Calculated properties

Compound; System; Theory; Remark; Activation energy E_a referenced to the adsorbed state [eV]; E_TS relative to the separated reactants [eV]
amorphous Si₃N₄ surface with 4.3 NH₂ nm⁻² and 4.3 NH nm⁻²; reaction N-H* + Hf(MeCp)2Me(OMe) → N-Hf(MeCp)2(OMe)* + CH4 (Hf(MeCp)2Me(OMe) = methoxo(methyl)bis(methylcyclopentadienyl)hafnium), lateral cell area: 1.16 nm²; HSE06-D3(BJ)//r2SCAN+rVV10; "r2SCAN+rVV10 missed its lab check on barriers; its edge-sharing tetrahedra may be unusually reactive; one patch of a glass that a learned potential made; the slab has a lower form"; 1.12; -0.08